At the PET-MAD-S 1.6 (machine-learned potential) level, MgPdF4 in Cmmm (-1% biaxial strain in the (010) plane) shows an energy relative to the unstrained structure of 1.338 meV atom⁻¹ and a mean biaxial stress (tension positive) of -1.701 GPa.

According to MACE-MPA-0 (machine-learned potential), Rh2Cu in I4/mcm, No. 140 (+1.5% (100) biaxial strain, out-of-plane dimension fixed) has an energy relative to the unstrained structure of 7.213 meV atom⁻¹ and a mean biaxial stress (tension positive) of 5.337 GPa.

According to PET-MAD-S 1.6 (machine-learned potential), Cu6TaNbTe8 in P-42m, No. 111 ((110)-plane biaxial strain: +1.6%) has an energy relative to the unstrained structure of 2.735 meV atom⁻¹ and a mean biaxial stress (tension positive) of 0.991 GPa.

According to rigid-ion Morse (force field), SnSi2O6 in C2, No. 5 ((010)-plane biaxial strain: +1.2%) has an energy relative to the unstrained structure of 0.912 meV atom⁻¹ and a mean biaxial stress (tension positive) of 0.859 GPa.

According to PET-OMAD-S (machine-learned potential), Ge5Si in P-3m1, No. 164 ((0001)-plane biaxial strain: -3%) has an energy relative to the unstrained structure of 21.09 meV atom⁻¹ and a mean biaxial stress (tension positive) of -5.312 GPa.

At the GFN1-xTB (tight binding) level, ordered In0.5Ga0.5N in P3m1, No. 156 (+2.4% shear deformation between [0001] and [1-100]) shows an energy relative to the unstrained structure of 0.846 meV atom⁻¹ and a shear stress σ_s of 0.752 GPa.

According to PET-MAD-S 1.6 (machine-learned potential), Tl2SrPbI6 in C2/m (-1.5% biaxial strain in the (001) plane) has an energy relative to the unstrained structure of 1.781 meV atom⁻¹ and a mean biaxial stress (tension positive) of -0.445 GPa.

At the PBE level, a 2D form of WMoS2Se2 (under an in-plane biaxial strain of +1.6%) shows an energy relative to the unstrained structure of 7.070 meV atom⁻¹ and an average in-plane stress σ_2D (+ tensile, − compressive) of 2.265 N/m.

At the PET-OMAD-S (machine-learned potential) level, high quartz (SiO2) ((11-20)-plane biaxial strain: -1.5%) shows an energy relative to the unstrained structure of 3.819 meV atom⁻¹ and a mean biaxial stress (tension positive) of -2.914 GPa.

According to PET-MAD-S 1.6 (machine-learned potential), HfZr3Mo2N6 in P-3m1, No. 164 ((11-20)-plane biaxial strain: +1%) has an energy relative to the unstrained structure of 3.550 meV atom⁻¹ and a mean biaxial stress (tension positive) of 4.963 GPa.

According to LDA, rocksalt GaN in Fm-3m, No. 225 (-4.5% (001) biaxial strain, out-of-plane dimension fixed) has an energy relative to the unstrained structure of 77.82 meV atom⁻¹ and a mean biaxial stress (tension positive) of -34.16 GPa.

At the GFN1-xTB (tight binding) level, zincblende Si0.5Ge0.5 in F-43m, No. 216 ((110)-plane biaxial strain: +1.6%) shows an energy relative to the unstrained structure of 5.368 meV atom⁻¹ and a mean biaxial stress (tension positive) of 2.269 GPa.

At the MACE-MPA-0 (machine-learned potential) level, TaWCSi in C2/m, No. 12 ((001)-plane biaxial strain: +2.4%) shows an energy relative to the unstrained structure of 18.70 meV atom⁻¹ and a mean biaxial stress (tension positive) of 9.266 GPa.

At the PBE+D3(BJ) level, Sb2S3 in R-3m, No. 166 ((0001)-plane biaxial strain: -1.2%) shows an energy relative to the unstrained structure of 2.390 meV atom⁻¹ and a mean biaxial stress (tension positive) of -1.356 GPa.

According to PBEsol, Sr3HfTiO7 in I4mm, No. 107 ((001)-plane biaxial strain: -2.4%) has an energy relative to the unstrained structure of 17.39 meV atom⁻¹ and a mean biaxial stress (tension positive) of -8.754 GPa.

At the PET-MAD-S 1.6 (machine-learned potential) level, Sc2InAlN4 in I-4m2, No. 119 ((100)-plane biaxial strain: +1.6%) shows an energy relative to the unstrained structure of 6.864 meV atom⁻¹ and a mean biaxial stress (tension positive) of 6.051 GPa.

At the PET-OMAD-S (machine-learned potential) level, ordered Cd0.5Hg0.5Se in P3m1, No. 156 (+2.4% strain along the [1-100] axis, no transverse cell relaxation) shows an energy relative to the unstrained structure of 3.502 meV atom⁻¹ and a uniaxial tensile stress (negative in compression) of 1.629 GPa.

At the MACE-MPA-0 (machine-learned potential) level, Fe2PtNi2 in Cm, No. 8 ((001)-plane biaxial strain: +3%) shows an energy relative to the unstrained structure of 11.15 meV atom⁻¹ and a mean biaxial stress (tension positive) of 4.022 GPa.

According to CHGNet 0.3.0 (machine-learned potential), Mn3Co3Sn2 in Amm2, No. 38 ((001)-plane biaxial strain: -1%) has an energy relative to the unstrained structure of 0.903 meV atom⁻¹ and a mean biaxial stress (tension positive) of -1.026 GPa.

At the PBE level, GeSi2O6 in C222 (+1.6% biaxial strain in the (001) plane) (remark: doubtful: it includes the strain energy of another functional's geometry) shows an energy relative to the unstrained structure of -1.981 meV atom⁻¹.

According to PBEsol, In6Se7 in P21/m, No. 11 (+2.4% (001) biaxial strain, out-of-plane dimension fixed) has an energy relative to the unstrained structure of 8.566 meV atom⁻¹ and a mean biaxial stress (tension positive) of 2.160 GPa.

At the PBE level, Cd3F2Br2Cl2 in Fmmm (+1% uniaxial strain along [001]) shows an energy relative to the unstrained structure of 0.181 meV atom⁻¹ and a uniaxial tensile stress (negative in compression) of 0.291 GPa.

At the PBEsol level, AlNbO4 in Pnc2 (-1.5% biaxial strain in the (100) plane) shows an energy relative to the unstrained structure of 5.957 meV atom⁻¹ and a mean biaxial stress (tension positive) of -6.303 GPa.

At the PET-OMAD-S+D3(BJ) (machine-learned potential) level, wurtzite BeO in P63mc (+0.8% uniaxial strain along [0001]) shows an energy relative to the unstrained structure of 0.647 meV atom⁻¹ and a uniaxial tensile stress (negative in compression) of 3.809 GPa.